Computed values

Calculations on a (1 1 0)-oriented surface of tetragonal WPd5Cu4 (space group P4/mmm) (d_slab = 5.9 Å) with HSE06 (remark: doubtful: it includes the strain energy of another functional's geometry) yield a γ_surf of 1.7 J/m2.

With PET-MAD-S 1.6 (machine-learned potential), we obtain for a (1 0 1)-oriented surface of tetragonal V3Rh2 (space group I4/mmm) (d_slab = 8.6 Å) a γ_surf of 3.1 J/m2.